First-principles data

Formula, Symmetry, System, Functional, V/N [A^3/atom]
Ni3Ag4Ge (nickel silver germanide), "P-3, trigonal", spin polarisation off, r2SCAN+rVV10, 14.1
Ba2Pt2BeI2 (barium platinum beryllium iodide), "I4/mmm, tetragonal", -, DFT (r2SCAN), 30.8